crystal & space group & system & method & remark & result \\
\hline
bixbyite yttrium sesquioxide & - & Zr–vacancy complex (Zr$_{Y}$–V$_{O}$), lowest-energy configuration for each charge state & hybrid DFT (HSE06) & the spin is unsure; not checked against measurements & defect relaxation volume in charge state -1 at E$_F$ = E$_{VBM}$ 0.5 Å^3; V$_{rel}$ (q = -1, E$_F$ = CBM) -4.1 Å^3; minimum dE_f/dε over defect orientations for biaxial tensile strain in the (001) plane, q = -1, E$_F$ at the VBM -11 meV/%; maximum dE_f/dε over defect orientations for biaxial tensile strain in the (001) plane, q = -1, E$_F$ at the VBM 1 meV/%; strain sensitivity of the defect formation energy under [110] uniaxial tensile stress, signed minimum over orientations (q = -1, Fermi level at VBM) -32 meV/%; strain coefficient of the formation energy (tension positive) for uniaxial loading along [110] with free lateral relaxation, most positive over orientations, charge -1, Fermi level at E$_V$ 33 meV/% \\
C_i near the nitrided SiO$_2$/4H-SiC(11-20) interface & - & d = 0.1 Å from interface 2 (a-SiO$_2$ side), H_1N_1Si_1 neighbour shell at q = +2, O_1Si_2 at q = -2 & TASK & one site in one model; includes a wider rearrangement of the stack; its rebonding leaves an atom further out short of a bond; the defect moves or rebonds away from this site; not converged with the cell's size; the same calculation in HSE06 missed its lab check & effective correlation energy U_eff at charge state -1 -0.50 eV \\
hydrolytic cleavage of the silicon–oxygen bond of the SiO$_2$ model compound Si(OH)$_2$F-OSi(OH)$_3$ by H$_3$O⁺ in aqueous acid & - & 2 additional explicit water molecules, 1 M etchant, associative pathway, not the lowest path found & r2SCAN-D4/SMD//B3LYP-D4 & this method missed its lab check; probably too high, as the hydronium must stay beside the bond & Gibbs energy of activation at 25 °C taken as the largest increase from the reactants or any preceding minimum 76.7 kJ mol⁻¹ \\
(101) surface of α-cristobalite SiO$_2$ with 4.9 Q³ silanols/nm² & - & band of the rock of CH3 bonded to two Al (the lower in wavenumber of 2 such; one mode per cell) at the reacting site after the step O-SiMe3* + Al2Me6 → O-Al2Me5* + SiMe4 (earlier: SiMe3(NMe2) binds at O-H and loses NMe2 as HNMe2), 1.6 nm² surface cell & rev-vdW-DF2 & not checked against measurements; the product may have lower forms & out-of-plane IR intensity per cell 8.6 km/mol \\
amorphous InGaZnO_x (In/Ga/Zn molar ratio 1/1/4) & - & O atom (neighbours Zn at 1.97 Å (which has 4 O), Zn at 2.00 Å (4 O), Zn at 2.05 Å (4 O), Zn at 2.16 Å (3 O); 2.59 Å from the defect) at an O vacancy with one H 2.1 Å away (charge -1; as H on metal; the missing O was bonded to 1 Ga and 2 Zn; the metals nearest to the vacant site are Ga at 1.5 Å, Zn at 1.6 Å, Zn at 1.9 Å, Ga at 3.3 Å and Zn at 3.4 Å) & DFT (r2SCAN) & such values missed their lab check; a learned potential made the glass; it may ionize in a larger cell; metals trap two of the electrons, and in HSE06 such forms are almost never as stable as charge +1 & oxygen-17 quadrupolar coupling C_Q 3.29 MHz; EFG asymmetry parameter η 0.81 \\
clean (111) surface of copper & - & Ta atom (in Cl4Ta; bonded to 4 Cl, and to 4 Cu of the surface) of the adsorbed product of the step TaCl5 → TaCl4* + Cl*, coverage = 1.14/nm2 & RPBE ΔSCF on r2SCAN+rVV10 geometries & its lab check passed, but had no case like this; its calibration, in a metal, may not carry over; the product may have lower forms; less sure for a transition metal in a compound & Ta 4f7/2 core-level binding energy relative to E$_F$ (calibrated against one experimental peak) 24.16 eV \\
hydroxylated monoclinic ZrO2(-111), with 4.5 bridging OH per nm² & - & surface O atom (bonded to H and Zr, and to Zr of the adsorbate; 0.2 Å above the adsorbate-free surface's top heavy atom) beside the adsorbed product of the step (O)2Zr(NEtMe)2* + H2O → (O)2Zr(NEtMe)(OH)* + HNEtMe (earlier: Zr(NEtMe)4 binds at O-H and loses NEtMe as HNEtMe, then the grafted group loses NEtMe as HNEtMe to another O-H), coverage 0.75 per nm² & r2SCAN ΔSCF on r2SCAN+rVV10 geometries & its lab check passed, but had no case like this; the product may have lower forms & O 1s binding energy (referenced to the vacuum level of the adsorbate-free surface, calibrated to one measured line) 536.13 eV; oxygen 1s core-electron binding energy shift (ΔCEBE) from the same level in the substrate 1.46 eV; O 1s XPS shift due to initial-state effects, measured from the substrate's own peak 0.49 eV; core-hole screening contribution to the O 1s BE shift relative to the substrate signal 0.97 eV \\
α-GeSe & Pnma & interstitial Cr, with the pure elements as reservoirs & hybrid DFT (HSE06) & a lower state may be missing; a hybrid suits this metal reservoir poorly; not checked against measurements & formation energy at the VBM for charge state +2 -0.55 eV; formation energy at the VBM for charge state +1 0.07 eV; formation energy at the VBM for charge state -1 2.36 eV \\
H-Si(100) surface (2×1, 1 H on each dimer atom) & - & etch step (*Si)2(*SiH)SiF + HF(g) + H2O(g) → (*Si)(*SiH)SiF2 + *SiH + H2O(g) (HF breaking the Si-Si back bond, with H2O as the proton's relay; doped with As; As in place of a subsurface Si, two bonds from the site), cell area 1.18 nm² & rev-vdW-DF2//r2SCAN+rVV10 & not checked against measurements; a state is metallic, and so sensitive to the k-mesh & energy change on co-adsorbing the two unreacted molecules (negative means bound) -0.88 eV; ΔE$_r$ for the most favorable site identified (isolated reactants → isolated products) -0.68 eV \\
cyclo[C(CH$_3$)(SiI)CHCHCHCH]* → (MeCp)* + SiI* on the Si-terminated HfSi(210) surface (axes b < c < a) & - & - & r2SCAN+rVV10//rev-vdW-DF2 & the same calculation in rev-vdW-DF2 missed its lab check & activation energy (E$_a$) relative to the adsorbed reactant state 0.67 eV \\
bare Pt(111) & - & F atom (bonded to Pt of the surface) of the adsorbed product of the step MoF6 → MoF5* + F*, coverage 0.94 per nm² & PBEsol ΔSCF on r2SCAN+rVV10 geometries & its lab check passed, but had no case like this; the program warned about the relaxation's electronic state; the product may have lower forms & F 1s core-level binding energy relative to E$_F$ (calibrated against one experimental peak) 681.47 eV \\
clean GaN(0001) with N adatoms, strained by −3.0% in its plane & - & reaction 2 N (adatoms) → N2(g) (desorption of a group V dimer) at two adatoms in neighbouring hollows (bare N and bare N), not counting the cost of moving one adatom there from the 2×2 pattern, 0.99 nm² cell & r2SCAN+rVV10 & not checked against measurements & reaction energy ΔE$_r$ to the isolated products 0.16 eV \\
clean (0001) surface of ruthenium & - & band of the in-plane vibration of H bonded to three Ru (mixed with the bend of CH bonded to two C and Ru; the lower in wavenumber of 2 such; 2 modes per cell) at the reacting site before the step C5H5* + H* → CpH (earlier: CpH dissociates at a bond to H), 1.0 nm² surface cell & r2SCAN+rVV10 & such values missed their lab check in r2SCAN+rVV10 & ω$_{harm}$ (intensity-weighted mean) 885 1/cm; harmonic frequency of the deuterated isotopologue (D replacing H) 650 1/cm \\
sapphire (aluminum(III) oxide) & - & Co atom occupying an Al lattice site, charge +1, spin 1/2, about C3 symmetry, nucleus: O with 3 Al at 1.88 to 2.01 Å and 1 Co at 1.90 Å, 1.9 Å from the atom with the most spin, mean of 3 alike & r2SCAN on HSE06 geometries & in a test radical the isotropic part was over 25% off the all-electron value & isotropic part of the ¹⁷O hyperfine tensor 1.10 MHz; anisotropic ¹⁷O hyperfine coupling constant b (A∥ = a + 2b) 3.73 MHz \\
amorphous InGaZnO_x (In/Ga/Zn molar ratio 5/1/3) & - & O atom (bonded to 2 In and 2 Zn; 3.68 Å from the defect) (the lower in coupling of 2 such) at interstitial H (charge -1; as a hydroxyl; nearest metals Zn at 2.5 Å, Zn at 2.8 Å, In at 2.8 Å, In at 2.8 Å and Zn at 2.8 Å) & DFT (r2SCAN) & such values missed their lab check; a learned potential made the glass; it may ionize in a larger cell; metals trap two of the electrons, and in HSE06 such forms are almost never as stable as charge +1; includes a lasting rearrangement of the glass; the sign means little, as η is near 1 & oxygen-17 quadrupolar coupling C_Q -2.68 MHz; EFG asymmetry parameter η 0.97 \\
polar Pca2_1 HfO$_2$(001) slab between the (110) faces of two tungsten electrodes shorted together & - & 8 cation planes thick, bcc W strained to fit the film, abrupt single-domain model, polarization counted from cubic fluorite, with 1/2 H added for each outermost cation at its top interface, polarized away from the top interface & PBEsol on r2SCAN+rVV10 geometries & not checked against measurements & change in electron barrier height at the top interface relative to the stoichiometric interface 0.12 eV \\